Computed values

r²SCAN run on Zr2Ti2C3 in C2/m finished: formation energy = -0.93 eV per atom
r²SCAN+rVV10 run on Ge3SeS2 in Pnma finished: formation energy = -0.26 eV per atom
r²SCAN run on NiGe2 in Cmce finished: formation energy = -0.09 eV per atom
r²SCAN run on Sc3Ti2N5 in R-3m finished: formation energy = -2.09 eV per atom
HSEsol run on ordered Mg0.5Hg0.5ScS2Cl in C2/m finished: formation energy = -1.71 eV per atom
r²SCAN run on Fe5Co9NiSi5 in Pmn21 finished: formation energy = -0.39 eV per atom
r²SCAN+rVV10 run on W3TeS5 in Cmc21 finished: formation energy = -0.76 eV per atom
r²SCAN run on ScTa12As8S8 in R3m finished: formation energy = -1.00 eV per atom
r²SCAN+rVV10 run on Li6Bi7Te14 in P2/m finished: formation energy = -0.55 eV per atom
PBEsol run on V3W13SnAs in I4mm finished: formation energy = -0.05 eV per atom
r²SCAN run on Zr13Nb6C18O2 in R-3m finished: formation energy = -1.08 eV per atom
r²SCAN+rVV10 run on ordered Cs0.5Na0.5BaHgSeSF in C2/m finished: formation energy = -1.91 eV per atom
r²SCAN run on IrPd21Ge8Te6 in Cm finished: formation energy = -0.43 eV per atom
r²SCAN run on RuTeSe in Pbca finished: formation energy = -0.45 eV per atom
r²SCAN+rVV10 run on Sr5GeTe3 in Cmcm finished: formation energy = -1.48 eV per atom
r²SCAN+U run on orthorhombic perovskite SmNiO3 finished: formation energy = -2.48 eV per atom
r²SCAN run on Pb2Sc9N6S2 in P-3m1 finished: formation energy = -1.83 eV per atom
r²SCAN run on VS in Pnma, no spin finished: formation energy = -1.04 eV per atom; vs lab value: VS (phase not stated): formation enthalpy -188 kJ/mol (298 K)
r²SCAN run on Lu4Al2O9 in P21/c finished: formation energy = -3.66 eV per atom
r²SCAN+rVV10 run on SiOS3 in P1 finished: formation energy = -1.07 eV per atom
r²SCAN+rVV10 run on Rb3NaSrCl6 in R-3c finished: formation energy = -2.41 eV per atom
r²SCAN+rVV10 run on EuMg3(BF4)8 in C2/m finished: formation energy = -3.33 eV per atom
r²SCAN run on Fe9Co17Al6 in Fm-3m finished: formation energy = -0.34 eV per atom
r²SCAN run on Cu7Ge2 in Im-3m finished: formation energy = 0.06 eV per atom
r²SCAN run on BiAlSn2O8 in Immm finished: formation energy = -1.85 eV per atom
r²SCAN run on Mg6V11TcO36 in Cm finished: formation energy = -2.58 eV per atom
r²SCAN run on Sc3GeSi4 in Amm2 finished: formation energy = -0.61 eV per atom
HSE06 run on Cu4Mg3MoO8 in R-3m finished: formation energy = -1.67 eV per atom
HSE06 run on Mg3HfTa6O20 in P2/c finished: formation energy = -3.04 eV per atom
r²SCAN run on IrSiP in Pmn21 finished: formation energy = -0.64 eV per atom
r²SCAN+rVV10 run on Y3Nb6C4Te3 in P4/mmm, no spin finished: formation energy = -0.81 eV per atom
r²SCAN run on HfV3O6 in R3 finished: formation energy = -2.89 eV per atom